Simulation summary

Task: estimate the G0W0@r²SCAN, with spin-orbit coupling where it matters, averaged at 300 K, over all directions result for monoclinic sodium gallium phosphide (NaGaP) in No. 12.
Answer: mean hole mass by G0W0 0.641 mₑ

Q: What does G0W0@r²SCAN, with spin-orbit coupling where it matters, averaged at 300 K, over all directions give for monoclinic calcium bismuth iodide (Ca4BiI5) in No. 12?
A: The mean hole mass by G0W0 is 0.669 mₑ.

Task: estimate the G0W0@r²SCAN, with spin-orbit coupling where it matters, averaged at 300 K, over all directions result for rhombohedral scandium gallium oxide (Sc3GaO6) in No. 148.
Answer: mean hole mass by G0W0 4.47 mₑ

Task: estimate the G0W0@r²SCAN, with spin-orbit coupling where it matters, averaged at 300 K, over all directions result for monoclinic BiScO3 (bismuth scandate) in No. 15.
Answer: mean hole mass by G0W0 3.27 mₑ

Task: estimate the G0W0@r²SCAN, with spin-orbit coupling where it matters, averaged at 300 K, over all directions result for tetragonal Ga2GeSe in No. 115 (start: r²SCAN, carriers: holes).
Answer: mean hole mass by G0W0 0.317 mₑ

Q: What does G0W0@r²SCAN, with spin-orbit coupling where it matters, averaged at 300 K, over all directions give for orthorhombic ZnGa2GeN4 in No. 31 (start: r²SCAN, carriers: holes)?
A: The mean hole mass by G0W0 is 1.49 mₑ.